crystal, case, functional, remark, NQCC C_Q for ²H [MHz], quadrupole asymmetry parameter η
underdense amorphous InGaZnO4 of density 5.53 g/cm³, "H atom (neighbours In at 1.81 Å (which has 4 O), In at 2.06 Å (5 O); nearest O at 2.66 and 2.74 Å) at interstitial H (charge -1; as H on metal; nearest metals In at 1.8 Å, In at 2.1 Å, Zn at 2.9 Å, In at 3.4 Å and In at 3.5 Å)", r2SCAN, "such values missed their lab check, which had only other elements; a learned potential made the glass; usually not the lowest form at this charge", 0.061, 0.24